Calculated properties

compound & system & theory & remark & result \\
\hline
GaAs(110) with one OH on each top Ga and one H on each top As, with adsorbed H2S & coverage 0.74 per nm², reacted: split into SH (on Ga) and H (on O), 1 S-H bond opened & ωB97M-V//r2SCAN+rVV10 & not checked against measurements; the surface is metastable, as it has a lower form; other products may be lower & adsorption energy of the reacted state relative to the gas-phase molecule (negative if exothermic) -0.58 eV \\
Pca2₁ Hf0.5Zr0.5O2 with 3.12% Ge on the cation sites & unstressed, one Zr16Hf15GeO64 SQS, uniform polarization inversion, polar → tetragonal → reversed polar & r2SCAN+rVV10 & this method missed its lab check; real films switch at far lower fields & homogeneous-switching coercive field from the path's steepest slope, forward 11.6 MV/cm; backward-switching intrinsic Ec, from the steepest gradient of the energy–polarization path 11.1 MV/cm \\
gas-phase dissociative electron attachment e⁻ + SiH2(NMe2)2 → SiH(NMe2)2⁻ + H & - & CCSD(T)//ωB97X-D3(BJ) & not checked against measurements & thermochemical onset at 0 K 2.86 eV \\
anatase TiO2 supercell of 8 formula units with 1 Ti replaced by Y and 1 H added interstitially & lowest in energy of the arrangements tried, cell shape and volume relaxed, space group P1 & r2SCAN+rVV10 & not checked against measurements & lattice constant along the shortest axis 3.770 angstrom; intermediate lattice parameter 3.806 angstrom; longest cell parameter 10.080 angstrom; V/Z 36.15 Å³; maximum deviation of the atoms from their ideal crystallographic positions 0.79 angstrom \\